Computed values

Within HSE06+D3, Cu2InAlTe4 (space group I-4) is found to have a net magnetic moment μ of 0.0 μB per atom.

a tetragonal Ba₃Hf₂O₇(001) slab (space group #139) was studied in DFT (r2SCAN), where its ionisation energy equals 3.9 eV.

Within r2SCAN+rVV10, an orthorhombic Sc₂Se₃(010) slab (space group #70) is found to have an ionisation energy of 5.6 eV.

rhombohedral GeAs₂S₆ (space group #146) was studied in HSE06 with spin-orbit coupling where it matters, averaged at 300 K, over all directions, where its average hole effective mass (HSE06) equals 1.62 m_e.

a rhombohedral Fe₆Co(213̄7) slab (space group #166) was studied in DFT (r2SCAN), where its WF equals 4.1 eV.

Within G0W0@r2SCAN, orthorhombic LaThTe₆ (space group #38) is found to have a hot-electron lifetime at 2 eV (G0W0) of 29.7 fs, a hot-electron inelastic mean free path at 2 eV calculated with G0W0 of 2.3 nm, a hot-electron inelastic mean free path at 5 eV calculated with G0W0 of 0.7 nm, a hot-hole lifetime at 2 eV (G0W0) of 19.8 fs and an inelastic mean free path (IMFP) of 2 eV holes from G₀W₀ of 5.8 nm.

Within r2SCANh, tetragonal Mg₃₀CdZnO₃₂ (space group #123) is found to have a net magnetic moment μ of 0.0 μB per atom.

monoclinic MnWO₄ (space group #13) was studied in DFT (r2SCAN) (remark: without scattering by spins), where its aa component of the lattice thermal conductivity tensor at 300 K (BTE with r2SCAN force constants) equals 5.15 W/mK, its BTE-calculated b-direction phonon thermal conductivity κph at 300 K in r2SCAN equals 3.67 W/mK, its c-axis κ_lat at 300 K from first-principles Boltzmann transport (r²SCAN) equals 7.82 W/mK, its average lattice thermal conductivity κL at 300 K without isotope scattering (Boltzmann transport equation, r2SCAN) equals 5.57 W/mK and its lattice thermal conductivity along the most conductive direction at 300 K (BTE, r2SCAN) equals 7.87 W/mK.